Calculated properties

* Lu5Si3 in contact with InAs (100): r2SCAN interfacial energy -1.08 J/m²
* cubic Cu3TaS4 (110)/rhombohedral BiFeO3 (11-20) heterojunction: r2SCAN+rVV10 with HSE06 band edges VBO (Cu3TaS4 − BiFeO3) 0.86 eV, CBO (Cu3TaS4 − BiFeO3) 0.32 eV
* Ti3AlC2 in contact with Si (100): r2SCAN interfacial energy -0.56 J/m²
* BaGeO3/KNbO3 interface grown on KNbO3(001): a dielectric-dependent hybrid + spin-orbit coupling VBO (BaGeO3 − KNbO3) 0.147 eV, calculated band gap E_g of BaGeO3 1.700 eV, calculated band gap E_g of KNbO3 2.889 eV
* C2/m TaSb2(10-1) on Fm-3m ZrO2(111): r2SCAN+rVV10 (remark: this method failed a lab check: work of separation) ideal work of separation (W_sep) 0.31 J/m²
* trigonal Pr2O3 (0001)/monoclinic Sc2Si2O7 (010) junction: r2SCAN+rVV10 ideal work of separation (W_sep) 1.59 J/m², minimum atom–atom distance between film and substrate 2.05 Å, interface dipole potential 0.20 eV
* Ca (111) in contact with Sc2O3 (110) (bixbyite type): r2SCAN+rVV10 with HSE06 band edges φ_Bn 1.06 eV
* orthorhombic Cr3C2 (100)/rhombohedral GeSb2Te4 (0001) junction: r2SCAN+rVV10 minimum atom–atom distance between film and substrate 2.54 Å, interface dipole potential 0.12 eV
* RuAl (110) in contact with WB (110) (α-MoB type): r2SCAN+rVV10 separation work 3.97 J/m², adhesion energy W_ad (capped at twice the metal's surface energy) 3.97 J/m², contact angle (CA) 62 °, metal–substrate distance 1.76 Å
* rutile IrO2 (110)/cubic SrO (100) junction: r2SCAN+rVV10 (remark: this method failed a lab check: work of separation) ideal work of separation (W_sep) 1.25 J/m²
* ReSi in contact with Ge (100): r2SCAN interfacial energy 1.54 J/m²
* Pm-3m MgPd(110) on P31c Si3N4(10-10): r2SCAN+rVV10 minimum atom–atom distance between film and substrate 1.99 Å, interface dipole potential -1.15 eV
* GaTi on amorphous Al2O3: r2SCAN (remark: a learned potential made the glass) work function of the separated electrode 3.866 eV, ideal work of separation with unrelaxed surfaces 1.505 J/m²
* P63/mmc Tm(0001) on Fm-3m ZrO2(111): r2SCAN+rVV10 minimum atom–atom distance between film and substrate 2.13 Å, interface dipole potential 0.01 eV
* RuAl (110) in contact with HfGeO4 (001) (scheelite type): r2SCAN+rVV10 (remark: this method failed its lab check) separation work 1.42 J/m², adhesion energy W_ad (capped at twice the metal's surface energy) 1.42 J/m², contact angle (CA) 118 °
* Sc on CdTe(001): r2SCAN interfacial energy -1.20 J/m²